DFT results

r²SCAN+rVV10 gives NbP₂S₆ (P1, no. 1) a nearest neighbours (P–S) of 2.00 Å and a nearest neighbours (Nb–S) of 2.44 Å.
r²SCAN+rVV10 predicts that BiBr₈Hg₂Tl (P1̄, no. 2) has a nearest neighbours (Hg–Br) of 2.52 Å, a nearest neighbours (Bi–Br) of 2.84 Å and a nearest neighbours (Tl–Br) of 3.29 Å.
r²SCAN gives chalcopyrite AlCuSe₂ a nearest neighbours (Al–Se) of 2.40 Å and a nearest neighbours (Cu–Se) of 2.42 Å.
r²SCAN+rVV10 predicts that chalcopyrite As₂SnZn has a nearest neighbours (Zn–As) of 2.45 Å and a nearest neighbours (Sn–As) of 2.61 Å.
r²SCAN+rVV10 predicts that ordered MgTe₀.₂₅Se₀.₇₅ (R3m, no. 160) has a nearest neighbours (Mg–Se) of 2.57 Å and a nearest neighbours (Mg–Te) of 2.72 Å.
r²SCAN+rVV10 gives Ga₂MgS₄ (R3̄m, no. 166) a nearest neighbours (Ga–S) of 2.18 Å and a nearest neighbours (Mg–S) of 2.53 Å.
r²SCAN+rVV10 predicts that GaSe₂ (P1, no. 1) has a nearest neighbours (Ga–Se) of 2.37 Å and a nearest neighbours (Se–Se) of 2.40 Å.
r²SCAN predicts that ScHfN2 (R-3m) has a nearest neighbours (Hf–N) of 2.24 Å and a nearest neighbours (Sc–N) of 2.27 Å.